WC run on In4Sb3P [P-43m] (remark: doubtful: it includes the strain energy of another functional's geometry) finished: E_mix (ref. InP and InSb, both F-43m) = 32.44 meV atom⁻¹
LDA (VWN) run on In2PSb [P-4m2] (remark: doubtful: it includes the strain energy of another functional's geometry) finished: E_mix (ref. InP and InSb, both F-43m) = 48.27 meV atom⁻¹